| Compound | System | Functional | Bader charge of Hf (ground state) [e] | Bader charge of Hf (with the core hole, counting its charge) [e] |
|---|---|---|---|---|
| monoclinic HfO2(-111) hydroxylated to 2.3 bridged and 2.3 terminal OH groups/nm² | surface Hf atom (bonded to 6 O, and to Cl of the adsorbate; 1.9 Å below the adsorbate-free surface's top heavy atom) beside intact adsorbed Cl2, surface concentration Γ = 0.76 nm⁻² | r2SCAN on r2SCAN+rVV10 geometries | 2.63 | 2.76 |